DFT results

With HSEsol, we obtain for CoRh$_{3}$Si$_{8}$ (space group Pm$\bar{3}$m, no. 221) a calculated band gap of 0.00 eV. Calculations on La$_{4}$Sc (space group R$\bar{3}$m, no. 166) (at a pressure of 2 GPa) with WC yield a density of states within about 0.2 eV of the Fermi level of 1.657 states/eV per atom. Calculations on Au3Cu (space group Pm-3m) (-1% biaxial strain in the (110) plane) with HSE06 yield a calculated band gap of 0.00 eV. As measured, unstrained Au3Cu (ordered L1_2, Pm-3m) has a band gap of 0 eV (metallic, no gap). With BLYP, we obtain for Si3GeN4O2 (space group P1) (remark: doubtful: it includes the strain energy of another functional's geometry) a formation energy of -1.29 eV/atom. With PET-OMAD-S (machine-learned potential), we obtain for Sr$_{4}$PN$_{3}$ (space group Cm, no. 8) a volume of 23.8 Å³/atom. With TM, we obtain for In2GaAs2Sb (space group P3m1) (-1.6% uniaxial strain along [0001]) a volume of 28.0 Å³/atom. With HSE06, we obtain for Ta$_{2}$V$_{2}$WMo (space group P4mm, no. 99) a volume of 15.5 Å³/atom. With r²SCAN+rVV10, we obtain for GeAl$_{2}$ZrO$_{6}$ (space group P$\bar{3}$m1, no. 164) a volume of 11.3 Å³/atom. Calculations on RuCo2Ga (space group Fm-3m) (on the lattice of FeCo2Ga) with WC yield a magnetic moment of 0.96 μB/atom. Calculations on BaZrAs$_{2}$O$_{8}$ (space group P$\bar{3}$, no. 147) with HSE06 yield a calculated smallest direct gap of 5.962 eV. With PET-OMat-S (machine-learned potential), we obtain for SrCaNI (space group P$\bar{6}$m2, no. 187) a shear modulus (Hill average) of 26.97 GPa, a Young's modulus (Hill average) of 67.47 GPa, an elastic constant C11 of 89.78 GPa, an elastic constant C12 of 32.48 GPa, an elastic constant C13 of 19.54 GPa and an elastic constant C33 of 84.76 GPa. Calculations on W$_{2}$MoS$_{4}$Se$_{2}$ (space group P$\bar{6}$m2, no. 187) with HSE06+D3(BJ) yield a calculated smallest direct gap of 1.857 eV. With PBEsol, we obtain for La2BiSb (space group P4/mmm) a lowest optical phonon at the zone centre (negative if imaginary) of 52.05 cm⁻¹. With PBEsol, we obtain for zirconium(IV) nitride (Zr$_{3}$N$_{4}$) (space group R$\bar{3}$m, no. 166) a formation energy of -1.64 eV/atom. With EAM (force field), we obtain for Au2Ag3 (space group Immm) a shear modulus (Hill average) of 34.30 GPa, a Young's modulus (Hill average) of 94.33 GPa, a Poisson's ratio (Hill average) of 0.375, a longitudinal speed of sound in a polycrystal of 3.475 km/s, a transverse speed of sound in a polycrystal of 1.554 km/s and an elastic Debye temperature of 203.9 K. Calculations on TaMoS$_{3}$Te (space group P3m1, no. 156) ((0001)-plane biaxial strain: -1%) with r²SCAN+D3(BJ) yield a lowest optical phonon at the zone centre (negative if imaginary) of 26.46 cm⁻¹.